thin TiN layer, melted and quenched, on top of an fcc-Rh(100) surface, overlayer of 43 atoms/nm², configurational average (n = 2), 116 Å² surface supercell by r2SCAN (remark: a learned potential made the layer) => mean length of the Rh–N bonds joining the added atoms to the substrate 2.09 Å, mean length of the Rh–Ti bonds joining the added atoms to the substrate 2.77 Å
fcc Rh(100) dosed at random with N to 7.8 atoms/nm² and then annealed, averaged over 2 independent structures, in-plane cell area 116 Å² by r2SCAN => mean length of the Rh–N bonds joining the added atoms to the substrate 1.94 Å